Computed values

monoclinic HfO₂, point defect Taᵢ, charge +2, spin 1/2, about C1 symmetry, nucleus: O with 3 Hf at 2.11 to 2.32 Å and 1 Ta at 2.19 Å, 2.19 Å from the atom with the most spin | HSE06 hybrid DFT (remark: the sign means little, as η is near 1) | quadrupole coupling eQVzz/h of ¹⁷O: 2.79 MHz | field-gradient asymmetry η: 0.97
low quartz (SiO₂), B_Si-Ge_Si pair, charge +1, spin 1, about C1 symmetry, nucleus: O with 1 B at 1.41 Å and 1 Si at 1.66 Å, 2.2 Å from the atom with the most spin | r²SCAN on HSE06 geometries (remark: HSE06, which gave the structure, may spread the hole too far) | quadrupole coupling eQVzz/h of ¹⁷O: 5.50 MHz | net spin on the atom (in its Voronoi cell): 0.325 electrons